DFT results

r2SCAN+rVV10 predicts that Ba2Rh2SnSi [P4mm] has a nearest-neighbour bond length d(Rh–Si) of 2.36 Å, a nearest-neighbour bond length d(Rh–Sn) of 2.62 Å, a nearest-neighbour bond length d(Ba–Sn) of 3.42 Å and a nearest-neighbour bond length d(Ba–Si) of 3.43 Å.
r2SCAN+rVV10 gives CoSb2Se4 [C2/m] a nearest-neighbour bond length d(Co–Se) of 2.48 Å and a nearest-neighbour bond length d(Sb–Se) of 2.63 Å.
r2SCAN predicts that Li2Ca2P6O18·8H2O [P-1] has a nearest-neighbour bond length d(H–O) of 0.97 Å, a nearest-neighbour bond length d(P–O) of 1.48 Å, a nearest-neighbour bond length d(Li–O) of 2.04 Å and a nearest-neighbour bond length d(Ca–O) of 2.33 Å.
r2SCAN predicts that Rh3Se2 [C2/c] has a nearest-neighbour bond length d(Rh–Se) of 2.35 Å.
r2SCAN+U gives Mn2AlO6 [P-31m] a nearest-neighbour bond length d(Mn–O) of 1.88 Å and a nearest-neighbour bond length d(Al–O) of 1.93 Å.
r2SCAN+rVV10 gives RbKHgO [Imm2] a nearest-neighbour bond length d(Hg–O) of 2.26 Å, a nearest-neighbour bond length d(K–O) of 2.60 Å and a nearest-neighbour bond length d(Rb–O) of 2.99 Å.
r2SCAN gives Hf2NiAl8 [P4/mmm] a nearest-neighbour bond length d(Ni–Al) of 2.43 Å, a first-neighbor distance r(Al–Al) of 2.64 Å and a nearest-neighbour bond length d(Hf–Al) of 2.85 Å.
r2SCAN+U predicts that SrTi2Nb2O6 [P4/mmm] has a nearest-neighbour bond length d(Ti–O) of 1.91 Å, a nearest-neighbour bond length d(Nb–O) of 2.04 Å and a nearest-neighbour bond length d(Sr–O) of 2.80 Å.
r2SCAN+rVV10 predicts that CsCe2CuS4 [Cmcm] has a nearest-neighbour bond length d(Cu–S) of 2.33 Å, a nearest-neighbour bond length d(Ce–S) of 2.78 Å and a nearest-neighbour bond length d(Cs–S) of 3.41 Å.
r2SCAN gives Y6PtAu5 [Immm] a nearest-neighbour bond length d(Y–Pt) of 3.04 Å and a nearest-neighbour bond length d(Y–Au) of 3.07 Å.
r2SCAN gives VMnCoAl [P4mm] a nearest-neighbour bond length d(V–Mn) of 2.40 Å and a nearest-neighbour bond length d(Co–Al) of 2.48 Å.
r2SCAN+U gives Zn2CoAsO6 [C2/c] a nearest-neighbour bond length d(As–O) of 1.77 Å, a nearest-neighbour bond length d(Co–O) of 1.88 Å and a nearest-neighbour bond length d(Zn–O) of 1.91 Å.
r2SCAN+rVV10 gives Zn3I2Cl4 [P-4m2] a nearest-neighbour bond length d(Zn–Cl) of 2.30 Å and a nearest-neighbour bond length d(Zn–I) of 2.58 Å.
r2SCAN+U gives Eu3Mn2AmO8 [Amm2] a nearest-neighbour bond length d(Mn–O) of 1.90 Å, a nearest-neighbour bond length d(Am–O) of 2.26 Å and a nearest-neighbour bond length d(Eu–O) of 2.29 Å.
r2SCAN+rVV10 predicts that BaPtAs [I4_1md] has a nearest-neighbour bond length d(Pt–As) of 2.51 Å and a nearest-neighbour bond length d(Ba–Pt) of 3.34 Å.
r2SCAN gives Nb5Mo [Cmmm] a nearest-neighbour bond length d(Nb–Mo) of 2.79 Å and a first-neighbor distance r(Nb–Nb) of 2.82 Å.
r2SCAN predicts that Zr2PdGa3 [Cm] has a nearest-neighbour bond length d(Pd–Ga) of 2.47 Å, a first-neighbor distance r(Ga–Ga) of 2.52 Å, a nearest-neighbour bond length d(Zr–Ga) of 2.91 Å and a nearest-neighbour bond length d(Zr–Pd) of 2.91 Å.
r2SCAN+rVV10 predicts that Cs2TeCl4F2 [I4/mmm] has a nearest-neighbour bond length d(Te–F) of 2.05 Å, a nearest-neighbour bond length d(Te–Cl) of 2.57 Å and a nearest-neighbour bond length d(Cs–Cl) of 3.58 Å.
r2SCAN gives La3AgGa3 [C2/m] a first-neighbor distance r(Ga–Ga) of 2.52 Å, a nearest-neighbour bond length d(Ag–Ga) of 2.69 Å, a nearest-neighbour bond length d(La–Ag) of 3.21 Å and a nearest-neighbour bond length d(La–Ga) of 3.23 Å.
r2SCAN gives La7PN5 [Cmcm] a nearest-neighbour bond length d(La–N) of 2.37 Å and a nearest-neighbour bond length d(La–P) of 2.95 Å.
r2SCAN predicts that ZrRhAu2 [P4/nmm] has a nearest-neighbour bond length d(Zr–Rh) of 2.73 Å, a nearest-neighbour bond length d(Rh–Au) of 2.83 Å and a first-neighbor distance r(Au–Au) of 2.93 Å.
r2SCAN+U predicts that Mn2Ti3Nb(PO4)6 [R3] has a nearest-neighbour bond length d(P–O) of 1.51 Å, a nearest-neighbour bond length d(Nb–O) of 1.92 Å, a nearest-neighbour bond length d(Ti–O) of 1.97 Å and a nearest-neighbour bond length d(Mn–O) of 2.18 Å.
r2SCAN predicts that Lu2FeAl4Ge2 [I4/mmm] has a nearest-neighbour bond length d(Fe–Al) of 2.41 Å, a nearest-neighbour bond length d(Al–Ge) of 2.81 Å and a nearest-neighbour bond length d(Lu–Ge) of 2.87 Å.
r2SCAN predicts that Nb4W3 [Cm] has a first-neighbor distance r(W–W) of 2.75 Å and a nearest-neighbour bond length d(Nb–W) of 2.77 Å.
r2SCAN predicts that K2HgTiO4 [C2] has a nearest-neighbour bond length d(Ti–O) of 1.78 Å, a nearest-neighbour bond length d(Hg–O) of 2.04 Å and a nearest-neighbour bond length d(K–O) of 2.57 Å.
r2SCAN+rVV10 predicts that C16H15N3O3S [P-1] has a nearest-neighbour bond length d(H–N) of 1.03 Å, a nearest-neighbour bond length d(C–H) of 1.08 Å, a nearest-neighbour bond length d(C–N) of 1.29 Å, a nearest-neighbour bond length d(C–O) of 1.35 Å, a first-neighbor distance r(C–C) of 1.38 Å and a nearest-neighbour bond length d(O–S) of 1.44 Å.
r2SCAN predicts that Ba11Os4O24 [I41/a] has a nearest-neighbour bond length d(Os–O) of 1.85 Å and a nearest-neighbour bond length d(Ba–O) of 2.53 Å.
r2SCAN gives GaNbO4 [I41md] a nearest-neighbour bond length d(Nb–O) of 1.92 Å and a nearest-neighbour bond length d(Ga–O) of 1.96 Å.
r2SCAN+rVV10 predicts that FrTlI2 [R-3m] has a nearest-neighbour bond length d(Tl–I) of 3.53 Å and a nearest-neighbour bond length d(Fr–I) of 3.86 Å.
r2SCAN gives CaRuPdSi2 [I-4m2] a nearest-neighbour bond length d(Pd–Si) of 2.40 Å, a nearest-neighbour bond length d(Ru–Si) of 2.40 Å and a nearest-neighbour bond length d(Ca–Si) of 3.16 Å.
r2SCAN predicts that Ba2Ag3Au4In [P-4m2] has a nearest-neighbour bond length d(Ag–Au) of 2.70 Å, a nearest-neighbour bond length d(Au–In) of 2.79 Å and a nearest-neighbour bond length d(Ba–Au) of 3.53 Å.
r2SCAN gives Na3LiZr2Se6 [C2/m] a nearest-neighbour bond length d(Zr–Se) of 2.70 Å, a nearest-neighbour bond length d(Li–Se) of 2.82 Å and a nearest-neighbour bond length d(Na–Se) of 2.91 Å.